Compound & Space group & Case & Functional & Remark & Result \\
\hline
pyrite-type PdSe$_{2}$ & - & neutral vacant selenium site, supercell size: 24 atoms, chemical potential limit: Pd-rich & optB88-vdW & doubtful: it includes the strain energy of another functional's geometry & defect formation enthalpy ΔH$_{f}$ 0.36 eV \\
BaSrRu$_{2}$O$_{6}$ (barium strontium ruthenium oxide) & Amm2, No. 38 & nitrogen substitutional on oxygen (site 2 of 4), substitution level 1/18 & HSE06 & - & highest spin magnetic moment among all atomic sites 1.149 Bohr magnetons \\
Sc2TaNbO8 & Immm & - & PBEsol & doubtful: the cell and its end members may not have kept one structure & ScTaO$_{4}$–ScNbO$_{4}$ mixing energy (Cmmm endmembers as reference) 0.153 meV per atom \\
CaCdF$_{4}$ (calcium cadmium fluoride) & Pmmn, No. 59 & - & PBE+D3(BJ) & - & computed bandgap 4.23 eV \\
Hf$_{5}$Nb$_{3}$N$_{8}$ (hafnium niobium nitride) & P2/m, No. 10 & neutral vacant niobium site (site 1 of 2), 32-atom host supercell & revPBE & - & density of states within about 0.4 eV of the Fermi energy 0.264 states/eV per atom \\
TiWGe (titanium tungsten germanide) & P$\bar{6}$2m, No. 189 & (10$\bar{1}$0) surface, 6.1 Å thick layer & PBEsol & - & electron work function 4.34 eV \\
AsBiInSb (11$\bar{2}$0) & R3m, No. 160 & 6.2 Å thick layer & r2SCAN & - & electron work function 4.19 eV \\
t-O$_{2}$Zr (100) & - & 7.2 Å thick layer & PBEsol & - & ionisation energy 5.88 eV \\